Computed values

R-niobia
functional: r2SCAN meta-GGA
average screening contribution to the O 1s shift: 1.26 eV